GGA-PBE run on MnCo₂Ni (space group Pmm2, no. 25), neutral point defect V_Co (next to 6 Co, 4 Mn and 2 Ni), 32-atom supercell finished: avg. 1NN radial relaxation around the defect (+ outward, − inward) = -0.030 Å, maximum atomic displacement in the host lattice = 0.062 Å
DFT-LDA run on NiAs-type SnCu (space group P6₃/mmc, no. 194), neutral point defect V_Sn, 32-atom supercell finished: avg. 1NN radial relaxation around the defect (+ outward, − inward) = 0.049 Å, maximum atomic displacement in the host lattice = 0.082 Å
GGA-PBEsol run on Sc2YGaN4 (space group Pmmm), neutral Sc vacancy, 32-atom cell finished: avg. 1NN radial relaxation around the defect (+ outward, − inward) = 0.143 Å, maximum atomic displacement in the host lattice = 0.181 Å
GGA-PBE run on Hf₂TiVO₈ (space group Pm, no. 6), neutral point defect v_O (site 6 of 8), 24-atom supercell finished: avg. 1NN radial relaxation around the defect (+ outward, − inward) = -0.130 Å, maximum atomic displacement in the host lattice = 0.358 Å
r²SCAN run on Ti₃Co₃GeSi₂ (space group P31m, no. 157), neutral point defect Ge_Si, 27-atom supercell finished: avg. 1NN radial relaxation around the defect (+ outward, − inward) = 0.036 Å, maximum atomic displacement in the host lattice = 0.055 Å
GGA-PBE run on rock-salt titanium(III) nitride, neutral point defect V_Ti, 32-atom supercell finished: avg. 1NN radial relaxation around the defect (+ outward, − inward) = 0.041 Å, maximum atomic displacement in the host lattice = 0.064 Å
GGA-PBEsol run on wurtzite gallium mononitride, neutral point defect V_N, 36-atom supercell finished: avg. 1NN radial relaxation around the defect (+ outward, − inward) = -0.060 Å, maximum atomic displacement in the host lattice = 0.063 Å
GGA-PBE run on HfZrS₂Te₂, neutral point defect Zr_Hf in a sheet, 36-atom supercell (remark: doubtful: the result may have an error that comes from the set-up or the analysis) finished: avg. 1NN radial relaxation around the defect (+ outward, − inward) = 0.039 Å
GGA-PBEsol run on ScInGa2O6 (space group R3), neutral Ga-on-Sc antisite, 40-atom cell finished: avg. 1NN radial relaxation around the defect (+ outward, − inward) = -0.070 Å, maximum atomic displacement in the host lattice = 0.099 Å
PBE+D3(BJ) run on W₂S₃Se (space group P3m1, no. 156), neutral point defect V_Se, 24-atom supercell finished: avg. 1NN radial relaxation around the defect (+ outward, − inward) = -0.063 Å, maximum atomic displacement in the host lattice = 0.081 Å
GGA-PBEsol run on HfZrWMo₃ (space group R3m, no. 160), neutral point defect V_Mo, 24-atom supercell finished: avg. 1NN radial relaxation around the defect (+ outward, − inward) = -0.111 Å, maximum atomic displacement in the host lattice = 0.128 Å
rVV10 run on W₄SeTe₇ (space group P3m1, no. 156), neutral point defect V_W (site 4 of 4), 36-atom supercell finished: avg. 1NN radial relaxation around the defect (+ outward, − inward) = 0.024 Å, maximum atomic displacement in the host lattice = 0.212 Å
GGA-PBE run on Mg4GeSiO8 (space group Ima2), neutral O vacancy (site 5 of 6), 28-atom cell finished: avg. 1NN radial relaxation around the defect (+ outward, − inward) = 0.022 Å, maximum atomic displacement in the host lattice = 0.035 Å
GGA-PBE run on Mg₆As₂BiSb (space group C2, no. 5), neutral point defect Sb_As (site 1 of 2), 30-atom supercell finished: avg. 1NN radial relaxation around the defect (+ outward, − inward) = 0.103 Å, maximum atomic displacement in the host lattice = 0.258 Å
PBE+D3(BJ) run on TaWMo₂Se₈ (space group Pmm2, no. 25), neutral point defect V_Mo (site 2 of 2), 24-atom supercell finished: avg. 1NN radial relaxation around the defect (+ outward, − inward) = -0.042 Å, maximum atomic displacement in the host lattice = 0.054 Å
r²SCAN run on Ge₄Si (space group I-4m2, no. 119), neutral point defect V_Ge (site 1 of 5), 50-atom supercell finished: avg. 1NN radial relaxation around the defect (+ outward, − inward) = -0.227 Å, maximum atomic displacement in the host lattice = 0.245 Å
GGA-PBEsol run on Cd₃Zn₃S₄Se₂ (space group P3m1, no. 156), neutral point defect V_Se (next to 1 Cd and 3 Zn), 36-atom supercell finished: avg. 1NN radial relaxation around the defect (+ outward, − inward) = -0.138 Å, maximum atomic displacement in the host lattice = 0.823 Å
GGA-PBEsol run on Na₂H₆SeSO₁₀ (space group P1, no. 1), neutral point defect V_Na (site 1 of 2), 40-atom supercell finished: avg. 1NN radial relaxation around the defect (+ outward, − inward) = 0.096 Å, maximum atomic displacement in the host lattice = 0.290 Å
GGA-PBE run on wurtzite zinc(II) sulfide, neutral point defect V_S, -1% biaxial strain in the (0001) plane, 36-atom supercell finished: avg. 1NN radial relaxation around the defect (+ outward, − inward) = -0.216 Å, maximum atomic displacement in the host lattice = 0.538 Å
GGA-PBEsol run on lithium gallium disulfide (space group P3m1, no. 156), neutral point defect Li_Ga, 36-atom supercell finished: avg. 1NN radial relaxation around the defect (+ outward, − inward) = 0.074 Å, maximum atomic displacement in the host lattice = 0.228 Å
GGA-PBEsol run on Si₃Ge₅ (space group Pmm2, no. 25), neutral point defect V_Si (next to 3 Ge and 1 Si), +0.75% biaxial strain in the (100) plane (cubic {110}), 32-atom supercell finished: avg. 1NN radial relaxation around the defect (+ outward, − inward) = -0.221 Å, maximum atomic displacement in the host lattice = 0.274 Å
PBE+D3(BJ) run on In₂SeS (space group P3m1, no. 156), neutral point defect V_In (site 3 of 4), 32-atom supercell finished: avg. 1NN radial relaxation around the defect (+ outward, − inward) = -0.765 Å, maximum atomic displacement in the host lattice = 1.243 Å
PBE+D3(BJ) run on Al₄TeSe₂S (space group P3m1, no. 156), neutral point defect Se_S, 32-atom supercell finished: avg. 1NN radial relaxation around the defect (+ outward, − inward) = 0.065 Å, maximum atomic displacement in the host lattice = 0.065 Å
r²SCAN run on Ba₃CaF₄Cl₄ (space group I4mm, no. 107), neutral point defect V_Ba (site 1 of 2), 24-atom supercell finished: avg. 1NN radial relaxation around the defect (+ outward, − inward) = 0.368 Å, maximum atomic displacement in the host lattice = 1.921 Å
GGA-PBEsol run on In₂Bi (space group P6₃/mmc, no. 194), neutral point defect V_In (11-fold site), 36-atom supercell finished: avg. 1NN radial relaxation around the defect (+ outward, − inward) = -0.060 Å, maximum atomic displacement in the host lattice = 0.102 Å
GGA-PBEsol run on Ti₂SiGe (space group P2₁/m, no. 11), neutral point defect V_Ti (site 2 of 4), 32-atom supercell finished: avg. 1NN radial relaxation around the defect (+ outward, − inward) = -0.069 Å, maximum atomic displacement in the host lattice = 0.148 Å
GGA-PBEsol run on Ta2Nb3P5 (space group P-6m2), neutral P vacancy (site 2 of 3), 30-atom cell finished: avg. 1NN radial relaxation around the defect (+ outward, − inward) = -0.013 Å, maximum atomic displacement in the host lattice = 0.043 Å
GGA-PBEsol run on LuScTa₂O₈ (space group P2, no. 3), neutral point defect Sc_Ta (site 2 of 2), 24-atom supercell finished: avg. 1NN radial relaxation around the defect (+ outward, − inward) = 0.092 Å, maximum atomic displacement in the host lattice = 0.115 Å
GGA-PBEsol run on HfTiSi₄ (space group Amm2, no. 38), neutral point defect V_Si (site 2 of 4), 30-atom supercell finished: avg. 1NN radial relaxation around the defect (+ outward, − inward) = -0.044 Å, maximum atomic displacement in the host lattice = 0.260 Å
DFT-LDA run on GaAl₅P₃Sb₃ (space group P1, no. 1), neutral point defect V_Al (site 4 of 5), 24-atom supercell finished: avg. 1NN radial relaxation around the defect (+ outward, − inward) = -0.318 Å, maximum atomic displacement in the host lattice = 0.561 Å
GGA-PBEsol run on ZnInAlO₄ (space group Imma, no. 74), neutral point defect V_Zn, 28-atom supercell finished: avg. 1NN radial relaxation around the defect (+ outward, − inward) = 0.144 Å, maximum atomic displacement in the host lattice = 0.219 Å
GGA-PBEsol run on hexagonal lanthanum oxysulphide (space group P-3m1, no. 164), neutral point defect V_La, 30-atom supercell finished: avg. 1NN radial relaxation around the defect (+ outward, − inward) = 0.347 Å, maximum atomic displacement in the host lattice = 0.361 Å